* isolated neutral Br–W atom pair, lowest-energy state found, classical scattering from the repulsive branch, as a function of c.m. collision energy: scalar-relativistic CCSD(T) (remark: not checked against measurements) cross section for momentum transfer at an energy of 100 eV 4.93 Å², cross section for momentum transfer at an energy of 300 eV 3.15 Å², cross section for momentum transfer at an energy of 1000 eV 1.76 Å²
* isolated neutral Si–Os atom pair, lowest-energy state found, classical scattering from the repulsive branch, as a function of c.m. collision energy: scalar-relativistic r²SCAN (remark: not checked against measurements) cross section for momentum transfer at an energy of 100 eV 3.87 Å², cross section for momentum transfer at an energy of 300 eV 2.42 Å², cross section for momentum transfer at an energy of 1000 eV 1.28 Å², cross section for momentum transfer at an energy of 3000 eV 0.649 Å²
* isolated neutral Ag–Pt atom pair, lowest-energy state found, classical scattering from the repulsive branch, as a function of c.m. collision energy: scalar-relativistic LDA (remark: not checked against measurements) cross section for momentum transfer at an energy of 100 eV 5.35 Å², cross section for momentum transfer at an energy of 300 eV 3.54 Å², cross section for momentum transfer at an energy of 1000 eV 2.07 Å², cross section for momentum transfer at an energy of 3000 eV 1.18 Å²
* isolated neutral Ne–Sn atom pair, lowest-energy state found, classical scattering from the repulsive branch, as a function of c.m. collision energy: scalar-relativistic ωB97M-V (remark: not checked against measurements) cross section for momentum transfer at an energy of 100 eV 3.46 Å², cross section for momentum transfer at an energy of 300 eV 2.07 Å², cross section for momentum transfer at an energy of 1000 eV 1.01 Å², cross section for momentum transfer at an energy of 3000 eV 0.472 Å²
* isolated neutral Ga–Hf atom pair, lowest-energy state found, classical scattering from the repulsive branch, as a function of c.m. collision energy: scalar-relativistic Hartree-Fock (remark: not checked against measurements) cross section for momentum transfer at an energy of 100 eV 4.56 Å², cross section for momentum transfer at an energy of 300 eV 2.85 Å², cross section for momentum transfer at an energy of 1000 eV 1.62 Å², cross section for momentum transfer at an energy of 3000 eV 0.912 Å²
* an isolated pair of neutral Cu and Pt atoms, lowest electronic state found, classical scattering by the repulsive part of the potential, by centre-of-mass energy: scalar-relativistic CCSD(T) (remark: not checked against measurements; less sure, as one determinant describes the pair poorly) cross section for momentum transfer at an energy of 100 eV 4.38 Å²
* isolated neutral In–Ba atom pair, lowest-energy state found, classical scattering from the repulsive branch, as a function of c.m. collision energy: scalar-relativistic r²SCAN (remark: not checked against measurements) cross section for momentum transfer at an energy of 100 eV 5.92 Å², cross section for momentum transfer at an energy of 300 eV 3.71 Å², cross section for momentum transfer at an energy of 1000 eV 2.10 Å², cross section for momentum transfer at an energy of 3000 eV 1.12 Å²
* isolated neutral Rb–Re atom pair, lowest-energy state found, classical scattering from the repulsive branch, as a function of c.m. collision energy: scalar-relativistic MP2 (remark: not checked against measurements; less sure, as one determinant describes the pair poorly) cross section for momentum transfer at an energy of 100 eV 5.01 Å², cross section for momentum transfer at an energy of 300 eV 3.24 Å², cross section for momentum transfer at an energy of 1000 eV 1.84 Å²
* an isolated pair of neutral In and Pt atoms, lowest electronic state found, classical scattering by the repulsive part of the potential, by centre-of-mass energy: scalar-relativistic r²SCAN (remark: not checked against measurements) cross section for momentum transfer at an energy of 100 eV 5.61 Å², cross section for momentum transfer at an energy of 300 eV 3.71 Å², cross section for momentum transfer at an energy of 1000 eV 2.14 Å², cross section for momentum transfer at an energy of 3000 eV 1.21 Å²
* isolated neutral Cu–Mo atom pair, lowest-energy state found, classical scattering from the repulsive branch, as a function of c.m. collision energy: scalar-relativistic MP2 (remark: not checked against measurements; less sure, as one determinant describes the pair poorly) cross section for momentum transfer at an energy of 100 eV 3.90 Å², cross section for momentum transfer at an energy of 300 eV 2.46 Å², cross section for momentum transfer at an energy of 1000 eV 1.39 Å², cross section for momentum transfer at an energy of 3000 eV 0.750 Å²
* isolated neutral Ti–Tc atom pair, lowest-energy state found, classical scattering from the repulsive branch, as a function of c.m. collision energy: scalar-relativistic PBE0 (remark: not checked against measurements) cross section for momentum transfer at an energy of 100 eV 3.55 Å², cross section for momentum transfer at an energy of 300 eV 2.34 Å², cross section for momentum transfer at an energy of 1000 eV 1.33 Å², cross section for momentum transfer at an energy of 3000 eV 0.675 Å²
* isolated neutral F–Cr atom pair, lowest-energy state found, classical scattering from the repulsive branch, as a function of c.m. collision energy: scalar-relativistic LDA (remark: not checked against measurements) cross section for momentum transfer at an energy of 100 eV 2.13 Å², cross section for momentum transfer at an energy of 300 eV 1.23 Å², cross section for momentum transfer at an energy of 1000 eV 0.615 Å², cross section for momentum transfer at an energy of 3000 eV 0.265 Å²
* isolated neutral Xe–Pb atom pair, lowest-energy state found, classical scattering from the repulsive branch, as a function of c.m. collision energy: scalar-relativistic CCSD(T) (remark: not checked against measurements) cross section for momentum transfer at an energy of 100 eV 6.52 Å², cross section for momentum transfer at an energy of 300 eV 4.15 Å², cross section for momentum transfer at an energy of 1000 eV 2.40 Å², cross section for momentum transfer at an energy of 3000 eV 1.33 Å²
* isolated neutral Be–Xe atom pair, lowest-energy state found, classical scattering from the repulsive branch, as a function of c.m. collision energy: scalar-relativistic MP2 (remark: not checked against measurements) cross section for momentum transfer at an energy of 100 eV 2.91 Å², cross section for momentum transfer at an energy of 300 eV 1.49 Å²
* isolated neutral N–Ba atom pair, lowest-energy state found, classical scattering from the repulsive branch, as a function of c.m. collision energy: scalar-relativistic CCSD(T) (remark: not checked against measurements; less sure, as one determinant describes the pair poorly) cross section for momentum transfer at an energy of 3000 eV 0.393 Å²
* an isolated pair of neutral B and Xe atoms, lowest electronic state found, classical scattering by the repulsive part of the potential, by centre-of-mass energy: scalar-relativistic CCSD(T) (remark: not checked against measurements) cross section for momentum transfer at an energy of 100 eV 3.12 Å²
* isolated neutral Ge–Se atom pair, lowest-energy state found, classical scattering from the repulsive branch, as a function of c.m. collision energy: scalar-relativistic MP2 (remark: not checked against measurements) cross section for momentum transfer at an energy of 100 eV 3.88 Å², cross section for momentum transfer at an energy of 300 eV 2.43 Å²
* isolated neutral Mo–Ru atom pair, lowest-energy state found, classical scattering from the repulsive branch, as a function of c.m. collision energy: scalar-relativistic ωB97M-V (remark: not checked against measurements) cross section for momentum transfer at an energy of 100 eV 4.38 Å², cross section for momentum transfer at an energy of 300 eV 2.97 Å², cross section for momentum transfer at an energy of 1000 eV 1.76 Å², cross section for momentum transfer at an energy of 3000 eV 0.942 Å²
* isolated neutral Li–S atom pair, lowest-energy state found, classical scattering from the repulsive branch, as a function of c.m. collision energy: scalar-relativistic CCSD(T) (remark: not checked against measurements) cross section for momentum transfer at an energy of 100 eV 1.39 Å², cross section for momentum transfer at an energy of 300 eV 0.672 Å²
* an isolated pair of neutral Ge and I atoms, lowest electronic state found, classical scattering by the repulsive part of the potential, by centre-of-mass energy: scalar-relativistic CCSD(T) (remark: not checked against measurements) cross section for momentum transfer at an energy of 100 eV 4.87 Å², cross section for momentum transfer at an energy of 300 eV 3.04 Å²
* an isolated pair of neutral Kr and Cd atoms, lowest electronic state found, classical scattering by the repulsive part of the potential, by centre-of-mass energy: scalar-relativistic PBE0 (remark: not checked against measurements) cross section for momentum transfer at an energy of 100 eV 4.93 Å², cross section for momentum transfer at an energy of 300 eV 3.09 Å², cross section for momentum transfer at an energy of 1000 eV 1.74 Å², cross section for momentum transfer at an energy of 3000 eV 0.907 Å²
* an isolated pair of neutral F and I atoms, lowest electronic state found, classical scattering by the repulsive part of the potential, by centre-of-mass energy: scalar-relativistic CCSD(T) (remark: not checked against measurements) cross section for momentum transfer at an energy of 100 eV 3.25 Å², cross section for momentum transfer at an energy of 300 eV 2.01 Å², cross section for momentum transfer at an energy of 1000 eV 0.981 Å², cross section for momentum transfer at an energy of 3000 eV 0.455 Å²
* an isolated pair of neutral Cr and Os atoms, lowest electronic state found, classical scattering by the repulsive part of the potential, by centre-of-mass energy: scalar-relativistic LDA (remark: not checked against measurements) cross section for momentum transfer at an energy of 100 eV 3.85 Å², cross section for momentum transfer at an energy of 300 eV 2.59 Å², cross section for momentum transfer at an energy of 1000 eV 1.53 Å², cross section for momentum transfer at an energy of 3000 eV 0.841 Å²
* isolated neutral Cr–Br atom pair, lowest-energy state found, classical scattering from the repulsive branch, as a function of c.m. collision energy: scalar-relativistic Hartree-Fock (remark: not checked against measurements) cross section for momentum transfer at an energy of 100 eV 4.04 Å², cross section for momentum transfer at an energy of 300 eV 2.44 Å², cross section for momentum transfer at an energy of 1000 eV 1.25 Å², cross section for momentum transfer at an energy of 3000 eV 0.613 Å²